Compound	Symmetry	Functional	Lowest optical phonon at the zone centre (negative if imaginary) [cm⁻¹]	Resistivity from phonons at 300 K (in the basal plane) [μΩ cm]	Resistivity from phonons at 300 K (along c) [μΩ cm]	Electron-phonon coupling constant λ	Electrons' mean free path at 300 K [nm]
RuNiCu	I4mm	PBEsol	154.8	15.44	24.15	0.460	4.075